tetragonal tantalum phosphide (TaP) in I4₁md, no. 109, freestanding 1.14-nm-thick (001)-oriented thin film, asymmetric slab of 8 atomic layers, ordered F adlayer (9 atoms/nm²) on the Ta-terminated top surface by r²SCAN => relaxed interlayer spacing (layers 1 and 2 from the top) 0.967 Å, relaxed interlayer spacing (layers 2 and 3 from the top) 1.879 Å, relaxed interlayer spacing (layers 3 and 4 from the top) 0.971 Å
tetragonal niobium arsenide (NbAs) in I4₁md, no. 109, freestanding 1.13-nm-thick (112)-oriented thin film, asymmetric slab of 10 atomic layers, ordered H adlayer (3.2 atoms/nm²) on the Nb-terminated top surface by r²SCAN (remark: magnetic here, unlike the bulk, perhaps spuriously) => relaxed interlayer spacing (layers 1 and 2 from the top) 0.007 Å, relaxed interlayer spacing (layers 2 and 3 from the top) 2.040 Å, relaxed interlayer spacing (layers 3 and 4 from the top) 0.454 Å
cubic cobalt silicide (CoSi) in P2₁3, no. 198, freestanding 0.62-nm-thick (110)-oriented thin film, 12 layers, Si on both surfaces, cut plane 0.58 Å above the next Co/Si layer, 3.7 N per nm² as an ordered adlayer on the top surface by r²SCAN (remark: magnetic here, unlike the bulk, perhaps spuriously; the adsorbed layer is unstable against desorbing as molecules) => relaxed interlayer spacing (layers 1 and 2 from the top) 0.559 Å, relaxed interlayer spacing (layers 2 and 3 from the top) 0.635 Å, relaxed interlayer spacing (layers 3 and 4 from the top) 0.110 Å
cubic Ag in Fm3̄m, no. 225, freestanding 0.71-nm-thick (111)-oriented thin film, 3-atomic-layer slab, ordered H adsorption on the top side at a coverage of 6.9 × 10¹⁴ atoms/cm² by r²SCAN (remark: the adsorbed layer is unstable against desorbing as molecules) => relaxed interlayer spacing (layers 1 and 2 from the top) 2.406 Å, relaxed interlayer spacing (layers 2 and 3 from the top) 2.362 Å
TiSi2 in Fddd, free-standing 2.98 nm thick (001) film, with a the shortest axis and c the longest, 14 atomic layers, with 5.1 F atoms/nm² adsorbed in an ordered layer on the top face by r²SCAN => relaxed interlayer spacing (layers 1 and 2 from the top) 2.158 Å, relaxed interlayer spacing (layers 2 and 3 from the top) 2.146 Å, relaxed interlayer spacing (layers 3 and 4 from the top) 2.128 Å